{"formula": "YSi2 (yttrium disilicide)", "sg": "P6/mmm", "case": "uniaxially strained by +2% along [0001], zero transverse strain", "xc": "r²SCAN", "calculated VBM–CBM gap [eV]": 0.0, "experiment": "unstrained YSi2 (phase not stated): band gap = 0 eV (metallic, no gap)"}
{"formula": "ordered Cd0.75Zn0.25S0.5Te0.5", "sg": "R3m", "xc": "Stillinger-Weber (force field)", "mean atomic volume [Å³/atom]": 28}